Calculated properties

Q: What does r2SCAN molecular dynamics give for a recoil event initiated on the nitrogen sublattice of hexagonal AlN in #186 (one trajectory in a 192-atom wurtzite supercell at 0 K, primary knock-on atom bound to 4 Al and given 20.6 eV of kinetic energy, impulse approx. 3° from [11-20] and 38° from aiming at a bonded neighbour, launch line offset 0.2 Å from the N atom 3.1 Å ahead)?
A: The number of vacant Al sites left is 0.00, the number of vacant N sites left is 1, the number of atoms left out of place (interstitial, shifted or on another element's site) is 2, the number of atoms that took a like atom's site is 0.00 and the final distance of the struck atom from its site is 3.6 Å.

Task: estimate the r2SCAN molecular dynamics result for a recoil event initiated on the oxygen sublattice of Al2O3 (corundum structure, PKA coordinated by 4 Al, 190-atom supercell, T = 0 K, recoil direction about 3° from [10-10] and 39° from the direction to a bonded neighbor, impact parameter 0.2 Å with the O atom 2.9 Å ahead, single trajectory at a PKA energy of 56.3 eV).
Answer: number of vacant Al sites left 0.00, number of vacant O sites left 1, number of atoms left out of place (interstitial, shifted or on another element's site) 2, number of atoms that took a like atom's site 0.00 and final distance of the struck atom from its site 4.6 Å